Q: What does DFT-PBEsol give for CoNi7Si3Ge in Pm (-1.2% uniaxial strain along [001])?
A: The lattice parameter along the a axis is 4.969 Å, the length of lattice vector b is 3.716 Å, the cell length c is 6.985 Å, the density ρ is 8.068 g/cm^3, the ⟨d$_{NN}$⟩ is 2.299 Å and the shortest center-to-vertex distance in the Co coordination polyhedron is 2.250 Å.

Q: What does DFT-PBEsol give for BaY$_{2}$Zr in P-6m2, No. 187?
A: The lattice parameter along the a axis is 3.530 Å, the cell length c is 11.80 Å, the density ρ is 5.296 g/cm^3, the ⟨d$_{NN}$⟩ is 3.328 Å, the shortest center-to-vertex distance in the Ba coordination polyhedron is 3.530 Å and the largest Ba–ligand distance in the first coordination shell is 3.927 Å.

Task: estimate the PBE+D3(BJ) result for 1T-PtSe$_{2}$ in P-3m1, No. 164 (+1% biaxial strain in the (0001) plane).
Answer: lattice parameter along the a axis 3.811 Å, cell length c 4.739 Å, density ρ 9.832 g/cm^3, ⟨d$_{NN}$⟩ 2.535 Å, shortest center-to-vertex distance in the Se coordination polyhedron 2.535 Å and largest Se–ligand distance in the first coordination shell 2.535 Å
In experiments on unstrained PtSe2 (CdI2 type, P-3m1), a = 3.732, c = 5.072 Å. In experiments on unstrained PtSe2 (P-3m1), the density is 9.53 g/cm³.

Task: estimate the DFT (LDA) result for PtAu in R-3m, No. 166.
Answer: lattice parameter along the a axis 2.788 Å, cell length c 13.90 Å, density ρ 20.87 g/cm^3, ⟨d$_{NN}$⟩ 2.788 Å and shortest Au–X distance (X any atom) 2.788 Å